the gas-phase oxygen transfer MoOF4 + CO → MoF4 + CO2; CCSD(T)//ωB97X-D3(BJ) (remark: the same calculation in ωB97M-V missed its lab check on transition metals' reaction enthalpies); ΔH_r(T = 298 K) 60.0 kJ mol⁻¹
gas-phase abstraction MoH2Cp2 + CH3 → MoHCp2 + CH4; PW6B95-D3(BJ)//ωB97X-D3(BJ) (remark: the same calculation in ωB97M-V missed its lab check on transition metals' reaction enthalpies); ΔH_r(T = 298 K) -160.4 kJ mol⁻¹
gas-phase oxidative addition of Si2H6 to Ru(CO)4 to form Ru(SiH3)2(CO)4; CCSD(T)//ωB97X-D3(BJ) (remark: the same calculation in ωB97M-V missed its lab check on transition metals' reaction enthalpies); ΔH_r(T = 298 K) -186.7 kJ mol⁻¹
gas-phase silylation Rh(acac)(cod) + SiH4 → Rh(SiH3)(cod) + Hacac, Hacac: acetylacetone (enol), acac: acetylacetonate, cod: 1,5-cyclooctadiene; ωB97M-V//ωB97X-D3(BJ) (remark: not checked against measurements); ΔH_r(T = 298 K) 146.5 kJ mol⁻¹; ΔG_rxn (100 °C, 1 bar) 121.8 kJ mol⁻¹; ΔG_rxn (200 °C, 1 bar) 114.7 kJ mol⁻¹; ΔG_rxn (300 °C, 1 bar) 107.6 kJ mol⁻¹; ΔG_rxn (400 °C, 1 bar) 100.3 kJ mol⁻¹
gas-phase reaction cyclo[C(CH3)(SiI3)CHCHCHCH] → cyclo[C(CH2)CHCHCHCH] + SiHI3; rev-vdW-DF2//PBE0-D3(BJ) (remark: not checked against measurements); ΔH_r(T = 298 K) 123.5 kJ mol⁻¹
gas-phase reaction Ca(OMe)2 → CaH(OMe) + HCHO; ωB97M(2)//PBE0-D3(BJ) (remark: not checked against measurements); 298 K reaction enthalpy 244.9 kJ mol⁻¹
gas-phase silylation Ir(C2H4)2Cp + SiH4 → Ir(C2H4)2(SiH3) + CpH; PBE0-D3(BJ)//ωB97X-D3(BJ) (remark: not checked against measurements); ΔH_r(T = 298 K) 113.8 kJ mol⁻¹
gas-phase reaction Si(OCH3)3(CH2CH2CH3) + Si(NH2)4 → Si(NH2)(OCH3)2(CH2CH2CH3) + Si(NH2)3(OCH3), second reactant: a molecular model of an amino group; surface modeled: silicon nitride; ωB97M-V//ωB97X-D3(BJ) (remark: not checked against measurements); ΔH_r(T = 298 K) 0.7 kJ mol⁻¹; ΔG_rxn (100 °C, 1 bar) -13.4 kJ mol⁻¹; ΔG_rxn (200 °C, 1 bar) -17.1 kJ mol⁻¹; ΔG_rxn (300 °C, 1 bar) -20.8 kJ mol⁻¹; ΔG_rxn (400 °C, 1 bar) -24.5 kJ mol⁻¹
gas-phase reaction CF3C(O)CCOH → OHCCCO + CF3; optB88-vdW//PBE0-D3(BJ) (remark: not checked against measurements); ΔH_r(T = 298 K) 255.4 kJ mol⁻¹
gas-phase reaction SiCl(CH3)3 + Si(OH)3(Si(OH)3) → Si(CH3)3(Si(OH)3) + SiCl(OH)3, second reactant: a molecular model of an oxygen vacancy, which is an Si-Si bond; surface modeled: silica; ωB97M-V//ωB97X-D3(BJ) (remark: not checked against measurements); ΔH_r(T = 298 K) 10.0 kJ mol⁻¹; ΔG_rxn (100 °C, 1 bar) 0.6 kJ mol⁻¹; ΔG_rxn (200 °C, 1 bar) -1.6 kJ mol⁻¹; ΔG_rxn (300 °C, 1 bar) -3.7 kJ mol⁻¹; ΔG_rxn (400 °C, 1 bar) -5.7 kJ mol⁻¹
the gas-phase reaction PH2(OEt) → PH + EtOH; ωB97M-V//PBE0-D3(BJ) (remark: not checked against measurements); 298 K reaction enthalpy 230.8 kJ mol⁻¹; free energy change ΔG for the reaction at 298 K, 1 bar 185 kJ mol⁻¹; free energy change ΔG for the reaction at 500 K, 1 bar 153 kJ mol⁻¹; free energy change ΔG for the reaction at 700 K, 1 bar 121 kJ mol⁻¹
vapor-phase ligand metathesis of SiH2I2 with Zn(C2H5)2 giving SiH2ICH2CH3 and Zn(C2H5)I; r²SCAN-D4//ωB97X-D3(BJ) (remark: not checked against measurements); ΔH_r(T = 298 K) -116.1 kJ mol⁻¹
gas-phase reaction YH3 + H2O → YH2(OH) + H2; ωB97M-V//PBE0-D3(BJ) (remark: not checked against measurements); 298 K reaction enthalpy -188.2 kJ mol⁻¹; free energy change ΔG for the reaction at 298 K, 1 bar -185 kJ mol⁻¹; free energy change ΔG for the reaction at 500 K, 1 bar -183 kJ mol⁻¹; free energy change ΔG for the reaction at 700 K, 1 bar -183 kJ mol⁻¹
the gas-phase reaction Nb(NtBu)(NMe2)3 → Nb(NtBu)H(NMe2)2 + MeN=CH2; r²SCAN-D4//PBE0-D3(BJ) (remark: not checked against measurements); 298 K reaction enthalpy 187.0 kJ mol⁻¹
gas-phase reaction SiH3(NHMe) → SiH4 + HN=CH2; r²SCAN-D4//PBE0-D3(BJ) (remark: not checked against measurements); 298 K reaction enthalpy 153.4 kJ mol⁻¹
gas-phase ligand substitution of the iridium acetylacetonate complex Ir(acac)(CO)2 with SiH2Cl2 yielding IrH(CO)2 and SiHCl2OC(CH3)(CHC(CH3)(O)), acac: acetylacetonate; r²SCAN-D4//ωB97X-D3(BJ) (remark: not checked against measurements); ΔH_r(T = 298 K) 119.1 kJ mol⁻¹
gas-phase reaction TiHCl3 → TiCl2 + HCl; r²SCAN-D4//PBE0-D3(BJ) (remark: not checked against measurements); 298 K reaction enthalpy 253.5 kJ mol⁻¹
gas-phase reaction Al(CH3O)Cl2 → Al(HCHO)Cl2 + H; optB88-vdW//PBE0-D3(BJ) (remark: not checked against measurements); ΔH_r(T = 298 K) 390.9 kJ mol⁻¹
gas-phase reaction Ru(tmm)(CO)2 + Si(CH3)(OSiH3)3 → Ru(Si(OSiH3)3)(CH3)(tmm)(CO)2, second reactant: a molecular model of a methyl; surface modeled: a low-k organosilicate; tmm: trimethylenemethane; PBE0-D3(BJ)//ωB97X-D3(BJ) (remark: not checked against measurements; the pair has a much lower bound form, so the molecule may stay on the site instead); ΔH_r(T = 298 K) -14.5 kJ mol⁻¹
gas-phase reaction Ir(hfac)(C2H4)2 + NH3 → Ir(NH2)(C2H4)2 + Hhfac, hfac: hexafluoroacetylacetonato; r²SCAN-D4//PBE0-D3(BJ) (remark: not checked against measurements); 298 K reaction enthalpy 178.0 kJ mol⁻¹
vapor-phase ligand metathesis of MoOCl3 with SiH(CH3)3 giving MoH(O)Cl2 and SiCl(CH3)3; PBE0-D3(BJ)//ωB97X-D3(BJ) (remark: not checked against measurements); ΔH_r(T = 298 K) -24.9 kJ mol⁻¹
gas-phase reaction SiH2Br2 → SiH2Br + Br; PBE0-D3(BJ) (remark: not checked against measurements); ΔH_r(T = 298 K) 375.6 kJ mol⁻¹; ΔS at 298 K and 1 bar 139 J/(mol K)
gas-phase reaction SiMe3(NHiPr) → SiHMe3 + HN=CMe2; ωB97M(2)//PBE0-D3(BJ) (remark: not checked against measurements); 298 K reaction enthalpy 135.9 kJ mol⁻¹
gas-phase reaction P(NMe2)3 + H2O → P(NMe2)2(OH) + HNMe2; PBE0-D3(BJ) (remark: not checked against measurements); 298 K reaction enthalpy -14.5 kJ mol⁻¹; reaction entropy change at 298 K, 1 bar 30 J/(mol K)
gas-phase reaction Al(N(CH3)2)(C2H5)2 → AlH(C2H5)2 + CH3NCH2; r²SCAN-D4//PBE0-D3(BJ) (remark: not checked against measurements); ΔH_r(T = 298 K) 190.9 kJ mol⁻¹
the gas-phase reaction Sn(tBu)Cl3 → SnHCl3 + Me2C=CH2; ωB97M(2)//PBE0-D3(BJ) (remark: not checked against measurements); 298 K reaction enthalpy 122.1 kJ mol⁻¹
gas-phase reaction CH2CHCHCCH2 → CH2CHCHCCH + H; r²SCAN+rVV10//PBE0-D3(BJ); ΔH_r(T = 298 K) 333.5 kJ mol⁻¹
gas-phase protolysis Ir(MeCp)(cod) + HCl → Ir(cod)Cl + MeCpH, MeCpH: 1-methylcyclopentadiene, cod: 1,5-cyclooctadiene; ωB97M-V//ωB97X-D3(BJ) (remark: this method missed its lab check on transition metals' reaction enthalpies); ΔH_r(T = 298 K) 112.7 kJ mol⁻¹; ΔG_rxn (100 °C, 1 bar) 91.1 kJ mol⁻¹; ΔG_rxn (200 °C, 1 bar) 85.3 kJ mol⁻¹; ΔG_rxn (300 °C, 1 bar) 79.8 kJ mol⁻¹; ΔG_rxn (400 °C, 1 bar) 74.4 kJ mol⁻¹
gas-phase reaction Ge(OtBu)4 → Ge(OH)(OtBu)3 + Me2C=CH2; ωB97M-V//PBE0-D3(BJ) (remark: not checked against measurements); 298 K reaction enthalpy 69.4 kJ mol⁻¹; free energy change ΔG for the reaction at 298 K, 1 bar 6 kJ mol⁻¹; free energy change ΔG for the reaction at 500 K, 1 bar -39 kJ mol⁻¹; free energy change ΔG for the reaction at 700 K, 1 bar -84 kJ mol⁻¹
gas-phase reaction AlBr2I → AlBr2 + I; CCSD(T)//PBE0-D3(BJ) (remark: not checked against measurements); ΔH_r(T = 298 K) 329.9 kJ mol⁻¹
gas-phase reaction B(OMe)3 + H2O → B(OH)(OMe)2 + MeOH; r²SCAN-D4//PBE0-D3(BJ) (remark: not checked against measurements); 298 K reaction enthalpy 4.9 kJ mol⁻¹
gas-phase reaction CH2CO → CH2 + CO; rev-vdW-DF2//PBE0-D3(BJ) (remark: not checked against measurements); ΔH_r(T = 298 K) 369.7 kJ mol⁻¹